First-principles data

Calculations on Cu₂Hf₃ (space group #139) (at 4 GPa) with r²SCAN yield a V/N of 17.3 Å^3/atom. With PET-OMat-S (machine-learned potential), we obtain for RhMnCaAsP (space group #44) a V/N of 16.7 Å^3/atom. With HSE, we obtain for Al₄AsS₃ (space group #139) ([001] axis strained uniaxially by +1.2%) a V/N of 17.3 Å^3/atom. With PET-MAD-S 1.6 (machine-learned potential), we obtain for Ga₃CuAs₂Se₂ (space group #115) (at 3 GPa) a V/N of 21.4 Å^3/atom.